Relaxed structures from a DFT study of these cases:
- Sc in place of one Ru atom in the top plane of the Ru(10-10) surface
- Sc in place of one Ru atom 0.7 Å below the Ru(10-10) surface
- Sc in place of one Ru atom 3.0 Å below the Ru(10-10) surface
- Sc in place of one Ru atom 4.6 Å below the Ru(10-10) surface

They can include metastable forms, forms that only their symmetry keeps from distorting, and reference structures, such as a clean host or a free molecule. Many lattices were held, and may come from another functional. Learned potentials proposed many of the starting structures, and made any amorphous part.

A slab (59 Ru and 1 Sc atoms), relaxed in rev-vdW-DF2 with the first 18 atoms held:
60
Lattice="8.127 0 0 0 8.5463 0 0 0 23.7" pbc="T T F"
Ru 1.355 1.068 5.5
Ru 4.064 1.068 5.5
Ru 6.772 1.068 5.5
Ru 1.355 5.341 5.5
Ru 4.064 5.341 5.5
Ru 6.772 5.341 5.5
Ru 0 3.205 6.282
Ru 2.709 3.205 6.282
Ru 5.418 3.205 6.282
Ru 0 7.478 6.282
Ru 2.709 7.478 6.282
Ru 5.418 7.478 6.282
Ru 0 1.068 7.846
Ru 2.709 1.068 7.846
Ru 5.418 1.068 7.846
Ru 0 5.341 7.846
Ru 2.709 5.341 7.846
Ru 5.418 5.341 7.846
Ru 1.354 3.205 8.596
Ru 4.063 3.205 8.595
Ru 6.773 3.205 8.594
Ru 1.354 7.478 8.6
Ru 4.063 7.478 8.594
Ru 6.773 7.478 8.594
Ru 1.354 1.066 10.181
Ru 4.063 1.07 10.178
Ru 6.772 1.07 10.178
Ru 1.354 5.344 10.181
Ru 4.063 5.34 10.178
Ru 6.772 5.34 10.178
Ru 2.71 3.205 10.952
Ru 5.418 3.205 10.951
Ru 8.126 3.205 10.952
Ru 2.715 7.478 10.958
Ru 5.418 7.478 10.961
Ru 8.121 7.478 10.958
Ru 2.716 1.065 12.536
Ru 8.12 1.065 12.536
Ru 2.716 5.345 12.536
Ru 8.12 5.345 12.536
Ru 5.418 1.065 12.555
Ru 5.418 5.345 12.555
Ru 1.355 3.205 13.287
Ru 4.065 3.205 13.301
Ru 6.771 3.205 13.302
Ru 1.355 7.478 13.296
Ru 4.083 7.478 13.3
Ru 6.753 7.478 13.3
Ru 1.355 1.09 14.856
Ru 4.078 1.076 14.853
Ru 6.757 1.076 14.853
Ru 1.354 5.319 14.855
Ru 4.078 5.335 14.853
Ru 6.758 5.334 14.853
Ru 5.418 3.206 15.541
Ru 0.074 7.478 15.528
Ru 2.636 7.478 15.528
Ru 0.01 3.205 15.551
Ru 2.699 3.205 15.551
Sc 5.418 7.477 16.008

A slab (59 Ru and 1 Sc atoms), relaxed in rev-vdW-DF2 with the first 18 atoms held:
60
Lattice="8.127 0 0 0 8.5463 0 0 0 23.7" pbc="T T F"
Ru 1.355 1.068 5.5
Ru 4.064 1.068 5.5
Ru 6.772 1.068 5.5
Ru 1.355 5.341 5.5
Ru 4.064 5.341 5.5
Ru 6.772 5.341 5.5
Ru 0 3.205 6.282
Ru 2.709 3.205 6.282
Ru 5.418 3.205 6.282
Ru 0 7.478 6.282
Ru 2.709 7.478 6.282
Ru 5.418 7.478 6.282
Ru 0 1.068 7.846
Ru 2.709 1.068 7.846
Ru 5.418 1.068 7.846
Ru 0 5.341 7.846
Ru 2.709 5.341 7.846
Ru 5.418 5.341 7.846
Ru 1.354 3.204 8.596
Ru 4.064 3.204 8.598
Ru 6.772 3.204 8.598
Ru 1.354 7.479 8.596
Ru 4.064 7.479 8.598
Ru 6.772 7.479 8.598
Ru 1.354 1.068 10.185
Ru 4.055 1.068 10.19
Ru 6.78 1.068 10.191
Ru 1.354 5.341 10.181
Ru 4.059 5.341 10.179
Ru 6.776 5.342 10.179
Ru 5.418 3.205 10.943
Ru 5.417 7.477 10.943
Ru 0.005 3.203 10.956
Ru 2.704 3.203 10.955
Ru 0.005 7.479 10.956
Ru 2.704 7.479 10.955
Ru 2.71 1.068 12.539
Ru 5.418 1.068 12.531
Ru 8.126 1.068 12.539
Ru 2.713 5.341 12.538
Ru 5.418 5.341 12.517
Ru 8.124 5.341 12.538
Ru 1.355 3.204 13.34
Ru 4.052 3.204 13.305
Ru 6.784 3.204 13.304
Ru 1.354 7.478 13.339
Ru 4.051 7.478 13.305
Ru 6.784 7.478 13.304
Ru 1.353 5.341 14.838
Ru 4.098 5.341 14.84
Ru 6.737 5.341 14.839
Ru 4.097 1.068 14.866
Ru 6.74 1.068 14.866
Sc 1.355 1.068 15.217
Ru 5.418 3.185 15.557
Ru 2.78 3.31 15.569
Ru 8.056 3.309 15.568
Ru 2.78 7.372 15.569
Ru 8.056 7.373 15.568
Ru 5.418 7.497 15.556

A slab (59 Ru and 1 Sc atoms), relaxed in rev-vdW-DF2 with the first 18 atoms held:
60
Lattice="8.127 0 0 0 8.5463 0 0 0 23.7" pbc="T T F"
Ru 1.355 1.068 5.5
Ru 4.064 1.068 5.5
Ru 6.772 1.068 5.5
Ru 1.355 5.341 5.5
Ru 4.064 5.341 5.5
Ru 6.772 5.341 5.5
Ru 0 3.205 6.282
Ru 2.709 3.205 6.282
Ru 5.418 3.205 6.282
Ru 0 7.478 6.282
Ru 2.709 7.478 6.282
Ru 5.418 7.478 6.282
Ru 0 1.068 7.846
Ru 2.709 1.068 7.846
Ru 5.418 1.068 7.846
Ru 0 5.341 7.846
Ru 2.709 5.341 7.846
Ru 5.418 5.341 7.846
Ru 1.357 3.204 8.595
Ru 4.063 3.206 8.601
Ru 6.77 3.204 8.595
Ru 1.357 7.479 8.595
Ru 4.063 7.477 8.601
Ru 6.77 7.479 8.595
Ru 1.378 1.068 10.159
Ru 4.063 1.068 10.189
Ru 6.749 1.068 10.159
Ru 1.373 5.341 10.179
Ru 4.063 5.341 10.184
Ru 6.754 5.341 10.179
Ru 0 3.25 10.931
Ru 0 7.433 10.931
Ru 2.699 3.202 10.971
Ru 5.427 3.202 10.971
Ru 2.699 7.481 10.971
Ru 5.427 7.481 10.971
Ru -0.001 5.342 12.547
Ru 2.714 5.341 12.536
Ru 5.411 5.341 12.536
Ru 2.746 1.068 12.553
Ru 5.378 1.068 12.553
Sc 8.125 1.068 12.563
Ru 1.366 3.246 13.341
Ru 4.061 3.206 13.329
Ru 6.757 3.246 13.341
Ru 1.366 7.437 13.341
Ru 6.757 7.437 13.341
Ru 4.061 7.477 13.329
Ru 1.357 1.068 14.935
Ru 4.061 1.068 14.873
Ru 6.765 1.068 14.935
Ru 1.358 5.342 14.886
Ru 4.061 5.341 14.876
Ru 6.765 5.341 14.886
Ru 2.711 3.209 15.582
Ru 5.411 3.209 15.582
Ru 8.125 3.219 15.556
Ru 2.712 7.474 15.583
Ru 5.411 7.473 15.582
Ru 8.125 7.464 15.556

A slab (59 Ru and 1 Sc atoms), relaxed in rev-vdW-DF2 with the first 18 atoms held:
60
Lattice="8.127 0 0 0 8.5463 0 0 0 23.7" pbc="T T F"
Ru 1.355 1.068 5.5
Ru 4.064 1.068 5.5
Ru 6.772 1.068 5.5
Ru 1.355 5.341 5.5
Ru 4.064 5.341 5.5
Ru 6.772 5.341 5.5
Ru 0 3.205 6.282
Ru 2.709 3.205 6.282
Ru 5.418 3.205 6.282
Ru 0 7.478 6.282
Ru 2.709 7.478 6.282
Ru 5.418 7.478 6.282
Ru 0 1.068 7.846
Ru 2.709 1.068 7.846
Ru 5.418 1.068 7.846
Ru 0 5.341 7.846
Ru 2.709 5.341 7.846
Ru 5.418 5.341 7.846
Ru 1.35 3.205 8.578
Ru 4.063 3.205 8.604
Ru 6.777 3.205 8.578
Ru 1.357 7.478 8.558
Ru 4.063 7.478 8.611
Ru 6.77 7.478 8.558
Ru 1.371 1.119 10.172
Ru 4.063 1.075 10.195
Ru 6.756 1.119 10.172
Ru 1.371 5.291 10.172
Ru 4.063 5.334 10.195
Ru 6.756 5.291 10.172
Ru 0 3.205 10.975
Ru 2.714 3.205 10.992
Ru 5.412 3.205 10.992
Sc 0 7.478 10.972
Ru 2.748 7.478 10.963
Ru 5.379 7.478 10.963
Ru 0 1.112 12.599
Ru 2.695 1.064 12.553
Ru 5.432 1.064 12.553
Ru 0 5.297 12.599
Ru 2.694 5.345 12.553
Ru 5.432 5.345 12.553
Ru 1.378 3.204 13.346
Ru 4.063 3.204 13.328
Ru 6.748 3.204 13.346
Ru 4.063 7.477 13.328
Ru 1.369 7.478 13.378
Ru 6.758 7.478 13.379
Ru 1.358 1.074 14.899
Ru 4.063 1.074 14.889
Ru 6.769 1.074 14.899
Ru 1.358 5.335 14.898
Ru 4.063 5.335 14.889
Ru 6.769 5.335 14.899
Ru -0.001 3.204 15.585
Ru 2.715 3.204 15.587
Ru 5.411 3.204 15.588
Ru 0 7.478 15.593
Ru 2.718 7.477 15.578
Ru 5.409 7.477 15.578
